When BaS₃ in P-42₁m is calculated with r2SCAN+rVV10, the Ba RMS displacement per axis at 298 K is 0.108 Å and the S RMS displacement per axis at 298 K is 0.108 Å.